First-principles data

According to rev-vdW-DF2//r2SCAN+rVV10, the etch step (*O)2Si(OH)2 + COF2(g) → (*O)2SiF(OH) + COF(OH)(g) (COF2 replacing OH) on OH-covered SiO$_{2}$ (0001) surface (α-quartz model) with 9.7 silanediol-type hydroxyls per nm², counted as OH (1.44 nm² surface cell) (remark: r2SCAN+rVV10 missed its lab check on barriers) has an activation barrier (from the adsorbed state) of 1.00 eV, a transition-state energy (relative to the separated reactants) of 0.76 eV, a reverse barrier (from the adsorbed products) of 1.94 eV and an overall barrier (largest rise from any state to a later one, desorption included) of 1.00 eV.

At the r2SCAN+rVV10 level, the reaction HfCl2* + 2 F* → Hf vacancy + HfF2Cl2(g) at a top Hf atom (originally bonded to 6 F) on HfF$_{4}$(100) slab (1.52 nm² surface cell) (remark: not checked against measurements; a state may be metastable) shows a desorption energy of the etch product of 3.41 eV.